DFT results

HfMgO3 (R-3), temperature: 600 by Boltzmann equation in r2SCAN -> directionally averaged lattice contribution to the thermal conductivity at 600 K (DFT, r2SCAN) 4.37 W m-1 K-1, lowest principal lattice thermal conductivity at 600 K from the phonon Boltzmann equation with r2SCAN force constants 4.36 W m-1 K-1, r2SCAN Boltzmann-transport lattice thermal conductivity anisotropy (highest/lowest direction) at 600 K 1.00, mean fractional phonon linewidth at T = 600 K from r²SCAN Boltzmann transport calculations 4.10 %, off-diagonal fraction κ_OD/κ_L at 600 K (BTE, r2SCAN) 12.00 %